Within ωB97M-V with measured sublimation enthalpies and rev-vdW-DF2's formation energy of the solid, the reaction Ni(iPr-amd)2(g) + 5/2 [AlH(CH3)2]2(g) → NiAl3(s) + 2 Al(iPr-amd)(CH3)2(g) + CH3(g) + 5 CH4(g) (iPr-amd: N,N'-diisopropylacetamidinate) (remark: this method missed its lab check) is found to have a ΔH_298K for the reaction of -5.64 eV.

Within ωB97M(2) with measured sublimation enthalpies and rev-vdW-DF2's formation energy of the solid, the reaction Co(acac)2(g) + 2 SiHCl3(g) + 3 H2(g) → CoSi2(s) + 2 CH3CCC(CH3)O(g) + 6 HCl(g) + 2 H2O(g) (acac: acetylacetonate) (remark: the same calculation in ωB97M-V missed its lab check) is found to have a ΔH_298K for the reaction of 6.64 eV.

Within ωB97M-V with measured sublimation enthalpies and rev-vdW-DF2's formation energy of the solid, the reaction Mo((CH3)3CN)2(N(CH3)2)2(g) + 2 SiH2Cl2(g) → MoSi2(s) + 2 CH3C(CH2)CH3(g) + 2 CH3NCH2(g) + 2 H2(g) + N2(g) + 4 HCl(g) (remark: this method missed its lab check) is found to have a ΔH_298K for the reaction of 3.15 eV.

the reaction Rh(hfac)(CO)2(g) + NH3(g) → Rh(s) + 2 CF3CHO(g) + HCN(g) + 2 CO(g) + 1/2 H2(g) (hfac: hexafluoroacetylacetonate) was studied in ωB97M-V with measured sublimation enthalpies (remark: this method missed its lab check), where its ΔH_298K for the reaction equals 2.65 eV.

the reaction Ir(hfac)(CO)2(g) + 5 NH3(g) → Ir(s) + 2 CO2(g) + 5 HCN(g) + 5/2 H2(g) + 6 HF(g) (hfac: hexafluoroacetylacetonate) was studied in ωB97M-V with measured sublimation enthalpies (remark: this method missed its lab check), where its ΔH_298K for the reaction equals 4.46 eV.

Within CCSD(T) with measured sublimation enthalpies and rev-vdW-DF2's formation energy of the solid, the reaction 5 Ti(CH3)2Cp2(g) + 13 Si2H6(g) → Ti5Si3(s) + 10 cyclo[CH(SiH3)CHCHCHCH](g) + 5 C2H4(g) + 3 H2(g) + 13 SiH4(g) is found to have a ΔH_298K for the reaction of 5.20 eV.

the reaction Ru(hfac)2(CO)2(g) + 6 N2O(g) → Ru(s) + 5 CF2O(g) + 7 CO(g) + 6 N2(g) + 2 HF(g) (hfac: hexafluoroacetylacetonate) was studied in ωB97M-V with measured sublimation enthalpies (remark: this method missed its lab check), where its ΔH_298K for the reaction equals -13.79 eV.

the reaction Pt(acac)2(g) + Si2H6(g) → Pt(s) + 2 SiH3OC(CH3)(CHC(CH3)(O))(g) (acac: acetylacetonate) was studied in CCSD(T) with measured sublimation enthalpies, where its ΔH_298K for the reaction equals -2.40 eV.

Within ωB97M(2) with measured sublimation enthalpies, the reaction Ni(acac)2(g) + SiH(CH3)3(g) → Ni(s) + SiH3OC(CH3)(CHC(CH3)(O))(g) + 7/2 C2H4(g) + CO2(g) (acac: acetylacetonate) (remark: the same calculation in ωB97M-V missed its lab check) is found to have a ΔH_298K for the reaction of 3.67 eV.

Within ωB97M(2) with measured sublimation enthalpies, the reaction WF6(g) + 3/2 N2H4(g) → W(s) + 3/2 N2(g) + 6 HF(g) (remark: the same calculation in ωB97M-V missed its lab check) is found to have a ΔH_298K for the reaction of 0.80 eV.

the reaction TiCpCl3(g) + 17 AlH(CH3)2(g) → TiAl(s) + 13 Al(CH3)3(g) + 3 AlCl(g) + 7/2 H2(g) was studied in ωB97M-V with measured sublimation enthalpies and rev-vdW-DF2's formation energy of the solid (remark: this method missed its lab check), where its ΔH_298K for the reaction equals -5.63 eV.

the reaction 1/3 [CuCl]3(g) + 1/3 NH3(g) → Cu(s) + 1/6 N2(g) + HCl(g) was studied in CCSD(T) with measured sublimation enthalpies, where its ΔH_298K for the reaction equals 0.26 eV.